{"compound": "diffusion of the pair of substitutional Si and a vacancy on Cu sites along the (112)[1-10] symmetric tilt grain boundary in θ-CuAl2", "method": "r²SCAN", "remark": "not checked against measurements", "energy change on moving the defect from bulk CuAl₂ to the boundary (negative if energetically favourable) [eV]": -0.44}